Calculated properties

crystal  system  method  remark  result
amorphous SiO₂ containing 1.4 free OH per nm²  ligand transfer O* + COCl2 → O-COCl* + Cl*, which hands Cl to a top Si atom (originally bonded to 4 O), 1.45 nm² cell  HSE06-D3(BJ)//r2SCAN+rVV10  not checked against measurements; one patch of a glass that a learned potential made; the site is in a strained three-membered ring; the surface is metastable, as it has a lower form  activation energy from the adsorbed state 1.67 eV; energy of the transition state relative to the isolated reactants 1.09 eV; reverse activation energy 2.65 eV; overall activation energy, taken as the largest climb from any state to a later one 1.67 eV
N-adatom 2×2 surface of GaN(0001), covered with H  reaction Ga(CH3)3(g) + H* → Ga(CH3)2* + CH4(g) (exchange with a surface group; the molecule's C atom bonds to the surface group's H atom, and the rest of the molecule stays on the surface) at a surface N adatom, 1.05 nm² cell  RPBE//r2SCAN+rVV10  not checked against measurements; a lower path may exist  activation energy from the adsorbed state 0.96 eV; overall activation energy, largest rise from any state to a later one, with desorption included 1.45 eV
amorphous Si₃N₄ surface terminated with 4.3 NH₂ and 4.3 NH per nm²  etch step (*N)3SiF + HF(g) → (*N)2SiF2 + *NH (HF breaking the Si-N back bond, with a neighbouring group of the surface as the proton's relay), at the Si that starts bonded to F at 1.61, N at 1.74, N at 1.74 and N at 1.75 Å, whose 1.74 Å bond breaks, 1.16 nm² cell  rev-vdW-DF2//r2SCAN+rVV10  r2SCAN+rVV10 missed its lab check on barriers; a higher saddle may lie on the way; a proton is already shared or passed in the adsorbed state; its edge-sharing tetrahedra may be unusually reactive; one patch of a glass that a learned potential made; one site of one small amorphous model; the saddle covers only a later part of the step; the surface is metastable, as it has a lower form  activation energy from the adsorbed state 2.00 eV
(100)-oriented Si₀.₅Ge₀.₅ with a 2×1 surface whose dimer atoms each carry one F  etch step (*Ge)(*Si)(*SiF)GeF + HF(g) → (*Si)(*SiF)GeF2 + *GeH (HF breaking the Ge-Ge back bond), at the Ge that starts bonded to F at 1.75, Si at 2.40, Si at 2.47 and Ge at 2.43 Å, whose 2.43 Å bond breaks, 1.22 nm² cell  r2SCAN+rVV10  this method missed its lab check on barriers; one random arrangement of the alloy  activation energy from the adsorbed state 1.73 eV; E(TS) − E(separated reactants) 1.17 eV; reverse activation energy 0.99 eV
clean w-ZnO(101̄0)  etch step CH2F2(g) → CH2F (on 1 O and 1 Zn) + F (on 1 Zn), with the surface's Zn-O formed, and Zn-O parted (CH2F2 breaking its C-F bond), 1.34 nm² cell  RPBE//r2SCAN+rVV10  not checked against measurements  activation energy from the adsorbed state 1.36 eV; E(TS) − E(separated reactants) 1.38 eV; reverse activation energy 2.28 eV
GaAs(110), with one OH on each top Ga and one H on each top As  etch step *Ga + *OH + HCl(g) + H2O(g) → *Ga-Cl + H2O(g) + H2O(g) (HCl turning OH into H2O, with H2O as the proton's relay), 1.35 nm² cell  ωB97M-V//r2SCAN+rVV10  not checked against measurements; a higher saddle may lie on the way; a lower path may exist; the saddle covers only a later part of the step; the saddle may be that of another motion; the surface is metastable, as it has a lower form  activation energy from the initial state 0.18 eV; energy of the transition state relative to the isolated reactants -1.03 eV
(011̄2)-oriented InF₃ surface  ligand transfer F* + Ga(CH3)3 → CH3* + GaF(CH3)2, which hands CH3 to a top In atom (originally bonded to 6 F), 1.17 nm² cell  RPBE//r2SCAN+rVV10  r2SCAN+rVV10 missed its lab check on barriers; a higher saddle may lie on the way; a ligand has nearly transferred in the adsorbed state; the barrier may be largely the molecule's release from another site; the saddle may be that of another motion  activation energy from the adsorbed state 0.71 eV
organosilica glass (SiCOH) with equimolar CH3 and Si (model composition Si₂₂C₂₂O₃₃H₆₆)  reaction Si-CH3 + HBr → Si-Br + CH4 of one molecule with one Si-CH3 bond, at the bond with the lowest transition state found  r2SCAN+rVV10  barely checked against measurements; the glass is a bond-switching model; probably about 0.2 eV too low, to judge by coupled cluster on molecules  barrier to reaction from the molecule's energetically most favourable state beside the bond 1.31 eV
(2×1)-reconstructed Ge(100) surface with each dimer atom capped by a single F  etch step (*Ge)2(*GeF)GeF + HF(g) → (*Ge)2GeF2 + *GeHF (HF breaking the Ge-Ge dimer bond), 1.28 nm² cell  HSE06-D3(BJ)//r2SCAN+rVV10  r2SCAN+rVV10 missed its lab check on barriers  activation energy from the adsorbed state 1.40 eV
non-crystalline Al₂O₃ with 7.2 F atoms per square nanometre  ligand transfer F* + CCl4 → Cl* + CFCl3, which hands Cl to a top Al atom (originally bonded to 2 O and 2 F), 1.11 nm² cell  r2SCAN+rVV10  this method missed its lab check on barriers; a higher saddle may lie on the way; a lower path may exist; one patch of a glass that a learned potential made; the saddle may be that of another motion; the surface is metastable, as it has a lower form  activation energy from the adsorbed state 1.25 eV; energy of the transition state relative to the isolated reactants 0.65 eV; barrier for the reverse step, starting from the adsorbed products 1.13 eV; overall energy barrier, desorption included (largest energy rise from any state to any later state) 1.25 eV
fluorinated (1̄11) surface of monoclinic HfO₂ with 18.3 F atoms per nm²  ligand transfer F* + B(OCH3)3 → OCH3* + BF(OCH3)2, which hands OCH3 to a top Hf atom (originally bonded to 5 F and 3 O), 1.31 nm² cell  HSE06-D3(BJ)//r2SCAN+rVV10  r2SCAN+rVV10 missed its lab check on barriers; a higher saddle may lie on the way; the barrier may be largely the molecule's release from another site; the starting site has a lower form; the surface is metastable, as it has a lower form  activation energy from the adsorbed state 0.93 eV; energy of the transition state relative to the isolated reactants 0.02 eV
β-ZrF₄ (1̄11) surface  ligand transfer F* + AlCl(CH3)2 → CH3* + AlFCl(CH3), which hands CH3 to a top Zr atom (originally bonded to 6 F), 1.80 nm² cell  ωB97M-V//r2SCAN+rVV10  r2SCAN+rVV10 missed its lab check on barriers; a higher saddle may lie on the way; a lower path may exist; the barrier may be largely the molecule's release from another site  activation energy from the adsorbed state 0.42 eV; energy of the transition state relative to the isolated reactants -0.81 eV; barrier for the reverse step, starting from the adsorbed products 0.43 eV